DFT results

| Formula | Symmetry | Case | Theory | Remark | Result |
|---|---|---|---|---|---|
| molybdenum disilicide | I4/mmm, No. 139 | freestanding 0.68-nm-thick (110)-oriented thin film, 3 layers of atoms, upper face decorated with ordered nitrogen adatoms at an areal density of 5.6 nm⁻² | r2SCAN meta-GGA | this method missed its lab check on elements' work functions | WF (avg. of top and bottom faces) 4.62 eV |
| amorphous oxide with a metal composition of In:Ga:Zn = 1:3:2 | - | O atom (bonded to 1 In, 1 Ga and 1 Zn; 3.00 Å from the defect) at an O vacancy holding one H (charge +1; as H on metal; the missing O was bonded to 2 Ga and 1 Zn; nearest metals Ga at 2.0 Å, Ga at 2.0 Å, Zn at 2.9 Å, Ga at 3.2 Å and Ga at 3.3 Å) | r2SCAN meta-GGA | such values missed their lab check; a learned potential made the glass | ¹⁷O quadrupole coupling constant (C_Q) 5.02 MHz; asymmetry parameter of the nuclear quadrupole interaction 0.67 |
| gas-phase reaction Rh(MeCp)(CO)2 + H2 → RhH(CO)2 + MeCpH | - | - | r2SCAN-D4//PBE0-D3(BJ) | not checked against measurements; the saddle lies below the separated products; oxidative addition wasn't searched | apparent enthalpy barrier of the single step at 298 K, relative to infinitely separated reactants 132.7 kJ mol⁻¹ |
| Pd adatom on free-standing h-BN monolayer containing a four-atom nanopore (one N and its three nearest neighbours) with O in place of its 6 rim atoms | - | - | rev-vdW-DF2 on r2SCAN+rVV10 geometries | not checked against measurements | activation energy for penetration of the sheet from the site where it lands 0.10 eV |
| aqueous half-reaction [Mn(NH3)6]³⁺ + e⁻ ⇌ [Mn(NH3)6]²⁺ | - | - | r2SCAN-D4/SMD//B3LYP-D4 with no outer waters and a literature proton hydration energy | the same calculation in ωB97M-V/SMD missed its lab check; the method's mean absolute error on like measurements is 0.26 V | standard-state reduction potential referenced to SHE 0.50 V |
| interstitial H near the interface of amorphous HfO2 on monolayer WSe2 | - | 0.3 Å into the monolayer WSe2 from interface 1, bonded to 1 O at charge +1, bonded to 1 Hf at charge -1 | HSE06+D3(BJ) | one site in one model; shallow levels aren't counted; its depth differs with its charge | charge state of lowest formation energy for EF at the WSe₂ monolayer VBM 1 e; stable defect charge at EC − EF = 0 in 1L WSe₂ -1 e |
| an N dangling bond (backed by two Si) near the interface of Si3N4 on the polar faces of GaN | - | 3.4 Å into the amorphous Si3N4 from interface 2, the N face, (000-1), of GaN against Si3N4, Fermi level at the VBM of GaN, against H2 molecules | HSE06 hybrid DFT | one site in one model; the defect moves or rebonds away from this site; not checked against measurements | E_f from the H-passivated site, q = +1 0.99 eV |
| HCHO(ads) → HCO(ads) + H(ads) on Al-terminated RuAl(100) | - | - | RPBE//rev-vdW-DF2 | - | Ea from the adsorbed reactant 0.86 eV; energy of the activated complex relative to the reactant in the gas phase -0.56 eV |
| C–Cu pair (neutral atoms, isolated) | - | lowest state found, φ defined by V(r) = (Z_1Z_2e²/4πε_0r)φ(r) | scalar-relativistic r2SCAN | not checked against measurements | interatomic screening function at 1.5 Å separation -0.00119 |
| beta-Si₃N₄ (0001) surface, 6.0 NH₂/nm² + 6.0 NH/nm² | - | reaction N-MoF5* + NH3 → N-MoF4(NH2)* + HF (co-reactant's ligand exchange; following N-H* + MoF6 → N-MoF5* + HF; the grafted Mo is bonded to one N of the surface; one surface proton has also moved), A = 1.50 nm² per surface cell | HSE06-D3(BJ)//r2SCAN+rVV10 | r2SCAN+rVV10 missed its lab check on barriers; the saddle may be that of another motion | forward reaction barrier from the adsorbed state 0.68 eV; energy of the transition state above the separated reactants 0.20 eV; reverse reaction barrier relative to the adsorbed product state 0.20 eV; effective energy barrier including the desorption step (largest climb from any state to any later state) 0.99 eV |
| a-HfO₂ (6.7 OH/nm²) | - | surface Hf atom (bonded to 6 O, and to N of the adsorbate; 1.4 Å below the adsorbate-free surface's top heavy atom) beside intact adsorbed HfCp(NMe2)3, adsorbed at an areal density of 0.84/nm² | r2SCAN ΔSCF on r2SCAN+rVV10 geometries | its lab check passed, but had no case like this; one small patch, and a learned potential made the glass; its calibration, in a metal, may not carry over; at best metastable, as a reacted form is lower; a bond of the surface opens; less sure for a transition metal in a compound | binding energy Eb of the hafnium 4f7/2 level with respect to the vacuum level of the surface without adsorbates (calibrated to one measured line) 21.03 eV |
| amorphous oxide with a metal composition of In:Ga:Zn = 10:1:1 | - | Zn atom (bonded to 5 O; 2.27 Å from the defect) at an O vacancy holding two H (charge 0; as two H on metals; the missing O was bonded to 3 In and 1 Zn; nearest metals In at 2.1 Å, In at 2.2 Å, Zn at 2.3 Å, In at 3.1 Å and In at 3.2 Å) | HSE06 on r2SCAN geometries | such values missed their lab check; a learned potential made the glass | C_Q(⁶⁷Zn) 20.5 MHz |
| single Ni atom on unsupported 1H-phase MoSe₂ monolayer with one Mo atom removed | - | at its final position after adsorption | r2SCAN+rVV10 | - | Ni Bader charge 0.39 e; Hirshfeld magnetic moment of Ni 0.00 Bohr magnetons; total spin moment M_tot 0 Bohr magnetons; minimum Ni–Se distance 2.32 Å; minimum Ni–Mo distance 2.88 Å |
| gaseous RuH(CO)4⁺ | - | singlet, cation of: tetracarbonylhydridoruthenium | ωB97X-D3(BJ) | - | q_Hirshfeld(Ru) 0.39 e; q_Hirshfeld(H) 0.00 e; Hirshfeld partial charge on each coordinated CO 0.15 e |
| MoOCl₃(ads) → MoCl₃(ads) + O(ads) on Si-terminated Mo₃Si(110) | - | - | r2SCAN+rVV10//rev-vdW-DF2 | the same calculation in rev-vdW-DF2 missed its lab check; the barrier may be too low, as DFT didn't follow the whole path | Ea from the adsorbed reactant 0.72 eV; energy of the activated complex relative to the reactant in the gas phase -2.53 eV |
| reaction SiH(OH)₃⁺(g) → SiH(OH)₂⁺(g) + OH(g) | - | - | ωB97M-V//ωB97X-D3(BJ) | not checked against measurements | dissociation energy (T = 0 K) 1.90 eV |
| Si(100)-(2×1):H with one H per dimer atom | - | reaction BCl3 → BCl2* + Cl* (opening one of the surface's Si-Si bonds), in-plane cell area 1.18 nm², pressure of the gas 10 Pa | transition-state theory on optB88-vdW//r2SCAN+rVV10 | r2SCAN+rVV10 missed its lab check on sticking probabilities; with estimated vibrations | base-10 logarithm of the unimolecular rate constant from the adsorbed state in s⁻¹ at 250 °C -5.4 |
| wurtzite aluminum nitride | - | silver at the aluminum position (Ag(Al)), lowest-energy configuration for each charge state | DD-r2SCAN | not checked against measurements | defect relaxation volume in charge state -1 at EF = E_VBM 9.7 Å^3; ΔV_rel (q = -1, EF = EC) 2.7 Å^3; strain derivative of the defect formation energy, dE_f/dε, for biaxial tension in the (001) plane, q = -1, EF at the VBM -353 meV/%; slope of defect formation energy vs. tensile strain, uniaxial stress along [100], charge -1, Fermi level at the valence band edge -126 meV/% |
| gaseous SiS | - | name: silicon monosulfide | ωB97M-V//ωB97X-D3(BJ) | - | silicon 3p content of the orbital containing the added electron in the relaxed negative ion 75 %; sulfur 3p content of the orbital containing the added electron in the relaxed negative ion 21 %; added-electron orbital character not attributable to occupied free-atom shells (geometry-optimized anion) 4 %; RMS radius of the excess-electron orbital in the relaxed anion 2.2 Å |
| HF-induced splitting of GeCl₂(OH)-OGeH₃ (GeO₂ model cluster) at its Ge–O bond with H₃O⁺ as co-reactant under aqueous conditions | - | 1 M pre-complexed etchant, +3 explicit H2O, associative route | ωB97M-V/SMD//B3LYP-D4 | this method missed its lab check; the change with temperature is unreliable | Δ‡G at 80 °C (greatest increase from the reactants or any preceding local minimum) 51.2 kJ mol⁻¹; log10 of the per-bond transition state theory rate in s⁻¹ at 80 °C with 1 M preformed etchant complex 5.3 |
| the gas-phase dissociation FeH2(CO) → FeH2 + CO | - | - | ωB97M-V//ωB97X-D3(BJ) | not checked against measurements; a ground state's spin is unsure | bond dissociation energy (BDE) at 0 K 0.36 eV |
| tetragonal (P42/nmc) Hf0.5Zr0.5O2 with N on 3.12% of the anion sites and compensating vacancies on 1.56% of the O sites | - | stress-free, one quasi-random Hf16Zr16O61N2 cell | r2SCAN+rVV10 | not checked against measurements | bulk modulus K (VRH) 180 GPa; shear modulus (Voigt–Reuss–Hill average) 66 GPa |
| a free-standing (001) film of 6 cation layers cut from polar orthorhombic (Pca21) ZrO2 | - | polar axis c, with 1 × (OH⁻ added on the positive face and H⁺ added on the negative face) per 27 Å² cell | r2SCAN+rVV10 | not checked against measurements | effective coordination number in cation layer 1, counted from the positively polarized surface 5.5; effective coordination number in cation layer 2, counted from the positively polarized surface 6.8; effective coordination number in cation layer 3, counted from the positively polarized surface 6.7; effective coordination number in cation layer 4, counted from the positively polarized surface 6.8; effective coordination number in cation layer 5, counted from the positively polarized surface 6.6; effective coordination number in cation layer 6, counted from the positively polarized surface 5.7 |
| clean C54-TiSi₂(001) | - | reaction Hf(NMe2)4 → C8H23HfN4* + H* (by C-H scission; Hf(NMe2)4 = tetrakis(dimethylamido)hafnium) at a full inhibitor layer of aniline (bound by aniline → C6H6N* + H*; 4.5 per nm²), less one molecule per cell,, A = 1.57 nm² per cell | r2SCAN+rVV10 | other bonds change too; the inhibitors move aside, over an unknown barrier; the slab has a lower form | Bader charge of the reacting Ti atom at the transition state 1.40 e; Bader charge of the reacting Si atom at the transition state -0.52 e; Bader charge of the reacting C atom at the transition state 0.67 e; Bader charge of the reacting H atom at the transition state -0.39 e |
| gas-phase dissociative electron attachment e⁻ + Mo(OMe)3 → Mo(OMe)2 + OCH3⁻ | - | - | PBE0-D3(BJ)//ωB97X-D3(BJ) | not checked against measurements; a ground state's spin is unsure | Eth (thermochemical, 0 K) 2.74 eV |
| antipolar orthorhombic (Pbca) ZrO2 with Al on 6.25% of the cation sites and compensating vacancies on 1.56% of the O sites | - | clamped to the polar phase's (111) plane at +3% biaxial strain, in its own lowest orientation, one quasi-random Zr30Al2O63 cell | DFT (PBEsol) | not checked against measurements | shortest axis of the pseudocubic unit cell 5.093 Å; intermediate axis length of the pseudocubic unit cell 5.110 Å; longest pseudocubic lattice constant 5.302 Å |
| gaseous ZrFCl | - | name: chlorofluorozirconium | r2SCAN-D4//ωB97X-D3(BJ) | not checked against measurements; a ground state's spin is unsure | EA_ad 0.96 eV; VDE of the anion 1.09 eV |
| low-density amorphous InGaZnO₄ (4.75 g/cm³) | - | In atom (bonded to 5 O at 2.05 to 2.27 Å), no defects, quench #1 | r2SCAN with semicore states | such values missed their lab check, which had only other elements; a learned potential made the glass | ¹¹⁵In quadrupolar coupling constant C_Q 232 MHz |
| gas-phase dissociative ionization e⁻ + toluene → C7H7 (SMILES Cc1[c]cccc1) + H⁺ + 2 e⁻ | - | - | r2SCAN-D4//ωB97X-D3(BJ) | - | Eth (thermochemical, 0 K) 18.16 eV |
| BOH* → OH* + B* on Mo(321) | - | - | r2SCAN+rVV10//rev-vdW-DF2 | not checked against measurements | ΔEr (each adsorbed species calculated separately) -0.43 eV |
| gas-phase silylation Cu(dmap)2 + SiH4 → Cu(SiH3)(dmap) + Hdmap | - | Hdmap: 1-dimethylamino-2-propanol, dmap: 1-dimethylamino-2-propoxide | PW6B95-D3(BJ)//ωB97X-D3(BJ) | not checked against measurements | ΔH of reaction at 298 K 107.4 kJ mol⁻¹ |
| the gas-phase dissociative electron attachment e⁻ + Mg(iPr)Cl → MgCl + iPr⁻ | - | - | CCSD(T)//ωB97X-D3(BJ) | not checked against measurements | Eth (thermochemical, 0 K) 2.47 eV |